Computed values

Formula & Case & Functional & Remark & Result \\
\hline
Si(100)-2×1:H, with a single H on every dimer atom & reaction Si-H* + SiH2I2 → Si-SiH2I* + HI, 1.18 nm² supercell & optB88-vdW//r2SCAN+rVV10 & not checked against measurements; other bonds change too & reaction energy (from the separated reactants to the adsorbed products) 0.06 eV; reaction energy (from the separated reactants to the separated products) 0.33 eV; desorption energy of the gaseous product 0.27 eV \\
reaction Ti(cyclo[CCHCHCHCH])(N(CH3)2)3* → Ti(N(CH3)2)3* + cyclo[CCHCHCHCH]* on Si-terminated C54-TiSi2(111) & - & RPBE//rev-vdW-DF2 & this method puts whole depositions too far uphill; the surface itself rearranges & reaction energy (each species adsorbed separately) 0.04 eV \\
bare Mo(110) slab & reaction PhPO3H2 → C6H6O3P* + H* (by C-H scission; PhPO3H2 = phenylphosphonic acid), 1.12 nm² supercell & rev-vdW-DF2//r2SCAN+rVV10 & not checked against measurements & reaction energy (from the separated reactants to the adsorbed products) -3.90 eV \\
cleavage of iodine from surface-bound SiH2I2, with SiH2I and I both staying adsorbed, on NbSi2(10-12) terminated by silicon & - & RPBE//rev-vdW-DF2 & not checked against measurements; an adsorbate has partly split; a bond is so stretched that an adsorbate may be little more than its pieces & reaction energy (each species adsorbed separately) -0.81 eV \\
clean TiN (100) facet & reaction [C4H12NSi]* + Zr(NMe2)4 → NMe2* + [C4H12NSi]Zr(NMe2)3* (Zr(NMe2)4 = tetrakis(dimethylamido)zirconium) at a full inhibitor layer of bis(dimethylamino)dimethylsilane (bound by SiMe2(NMe2)2 → SiC4H12N* + C2H6N*; 1.1 per nm²), 1.78 nm² supercell & optB88-vdW//r2SCAN+rVV10 & not checked against measurements; other bonds change too & reaction energy (from the separated reactants to the adsorbed products) 0.58 eV \\
reaction cod* → cyclo[CH2CH2CHCHCH2CHCHCH]* + H* on Rh(211) & cod: 1,5-cyclooctadiene & RPBE//rev-vdW-DF2 & not checked against measurements & reaction energy (each species adsorbed separately) -0.14 eV \\
amorphous SiO2 with 4.1 OH per 100 Å² of surface & reaction O-H* + Hf(MeCp)2Me2 → O-Hf(MeCp)2Me* + CH4 (Hf(MeCp)2Me2 = dimethylbis(methylcyclopentadienyl)hafnium) at a full inhibitor layer of acetic acid (bound by AcOH + OH* → C2H3O2* + H2O; 3.4 per nm²), less one molecule per cell,, 1.45 nm² supercell & rev-vdW-DF2//r2SCAN+rVV10 & not checked against measurements; one patch of a glass that a learned potential made; the separated products may be too high; the slab has a lower form & reaction energy (from the separated reactants to the separated products) -2.01 eV \\
surface step cyclo[CH2CHCHCHCHCHCHCH]* → cyclo[CCHCH2CHCHCHCHCH]* + H* on the Al-terminated θ-CuAl2(001) surface & - & rev-vdW-DF2 & not checked against measurements & reaction energy (each species adsorbed separately) 0.45 eV \\
the reaction RuO(Cp)* → Ru(Cp)* + O* on Ru(10-15) & - & rev-vdW-DF2 & this method puts whole depositions too far uphill & reaction energy (each species adsorbed separately) -0.75 eV \\
the reaction OH* → H* + O* on Ni(111) & - & RPBE//rev-vdW-DF2 & not checked against measurements & reaction energy (each species adsorbed separately) -0.18 eV \\
dissociation of adsorbed SiCl3CH3 into SiCl2CH3* and Cl* on Si-terminated t-MoSi2(112) (tetragonal) & - & r2SCAN+rVV10//rev-vdW-DF2 & not checked against measurements & reaction energy (each species adsorbed separately) -1.36 eV \\
ZrO2 glass & reaction Zr-O + HCl → Zr-Cl + H-O of one molecule with one Zr-O bond, for cleavage of one 1.94 Å bond chosen for its low transition- and final-state energies, with attack on Zr bound to 6 O and the leaving O bridging 2 Zr at 150° & PBE0-D3(BJ) on r2SCAN+rVV10 geometries & the same calculation in r2SCAN+rVV10 missed its lab check on reaction energies; a learned potential made the glass; other bonds change too; the search is unsure in glasses with a metal; the molecule falls apart with no barrier; includes a lasting rearrangement of the glass & reaction energy (from the free gas and the empty glass, negative if favourable) -0.58 eV \\
reaction Si2H6* → 2 SiH3* on Si-terminated MnP-type RhSi(011) (axes b < a < c) & - & optB88-vdW//rev-vdW-DF2 & not checked against measurements & reaction energy (each species adsorbed separately) -1.44 eV \\
formation of cyclo[CCCH2CHCCCHCH]* and H* from cyclo[CCCH2CHCHCCHCH]* on the IrAl(110) facet with Al/Ir termination & - & RPBE//rev-vdW-DF2 & not checked against measurements & reaction energy (each species adsorbed separately) -0.13 eV \\
cleavage of hydrogen from surface-bound CH2CNCH, with CH2CNC and H both staying adsorbed, on RuAl(100) terminated by aluminum & - & r2SCAN+rVV10//rev-vdW-DF2 & not checked against measurements & reaction energy (each species adsorbed separately) 0.97 eV \\
amorphous SiBCN with 8% H (modelled as Si28B24N54C8H10) & reaction Si-N + HF → Si-F + H-N of one molecule with one Si-N bond, at one 1.8 Å bond picked for a low transition state, with the attacked Si bonded to 3 N and 1 C, and the leaving N to 3 Si at angles of 100° and 107° to the bond & rev-vdW-DF2 on r2SCAN+rVV10 geometries & the same calculation in r2SCAN+rVV10 missed its lab check on reaction energies; the glass is a bond-switching model; this glass's gap and easiest reactions may be those of defects; the attacked bond doesn't fully break & reaction energy (from the free gas and the empty glass, negative if favourable) -0.85 eV \\
reaction TiCpCl2* → TiCl2* + (Cp)* on Al-terminated γ-TiAl(110) & - & r2SCAN+rVV10//rev-vdW-DF2 & this method puts whole depositions too far uphill; the energy of spin polarization is rev-vdW-DF2's; the slab's lower magnetic state isn't used & reaction energy (each species adsorbed separately) 0.96 eV \\
clean Al0.25Ga0.75N(10-10) & reaction NH3(g) → NH2* + H* (dissociative adsorption; NH2 goes to the Ga atom and H to the N atom) at two bonded surface atoms (bare Ga and bare N), 1.29 nm² cell & rev-vdW-DF2//r2SCAN+rVV10 & not checked against measurements; one random arrangement of the alloy & reaction energy (from the separated reactants to the product) -1.94 eV \\
Mo(NH2)Cl5*-to-Mo(HCl)(NH)Cl4* conversion on Mo/N-terminated beta-Mo2N(001) & - & optB88-vdW//rev-vdW-DF2 & this method puts whole depositions too far uphill & reaction energy (each species adsorbed separately) 0.59 eV \\
amorphous Si3N4 with 4.3 NH2 and 4.3 NH per nm² & reaction N-[C3H7Cl2Si]* + MoCl5 → N-MoCl4* + [C3H7Cl2Si]Cl at a full inhibitor layer of trichloro(propyl)silane (bound by Si(nPr)Cl3 + H* → SiC3H7Cl2* + HCl; 2.6 per nm²), less one molecule per cell,, 1.16 nm² cell & HSE06-D3(BJ)//r2SCAN+rVV10 & not checked against measurements; its edge-sharing tetrahedra may be unusually reactive; one patch of a glass that a learned potential made; the separated products may be too high; the slab has a lower form & reaction energy (from the separated reactants to the separated products) -1.99 eV \\
*SiI2OCH(CH2N(CH3)2)(CH3) → *SiIOCH(CH2N(CH3)2)(CH3) + *I on NiSi(111) (Ni/Si-term.) & - & RPBE//rev-vdW-DF2 & not checked against measurements & reaction energy (each species adsorbed separately) -0.42 eV \\
cleavage of fluorine from surface-bound TaF5, with TaF4 and F both staying adsorbed, on TaSi2(10-12) terminated by silicon & - & r2SCAN+rVV10//rev-vdW-DF2 & this method puts whole depositions too far uphill & reaction energy (each species adsorbed separately) -0.37 eV \\
amorphous HfO2 with 6.7 OH per nm² & reaction O-H* + HfCp2Me2 → O-Hf(C5H5)2Me* + CH4 (HfCp2Me2 = bis(cyclopentadienyl)dimethylhafnium) at a full inhibitor layer of acetylacetone (enol) (bound by Hacac + OH* → C5H7O2* + H2O; 3.3 per nm²), less one molecule per cell,, 1.19 nm² cell & HSE06-D3(BJ)//r2SCAN+rVV10 & not checked against measurements; one patch of a glass that a learned potential made; the separated products may be too high & reaction energy (from the separated reactants to the separated products) -0.28 eV \\
AlCl3* → AlCl2* + Cl* on Cu(111) & - & optB88-vdW//rev-vdW-DF2 & this method puts whole depositions too far uphill & reaction energy (each species adsorbed separately) 0.19 eV \\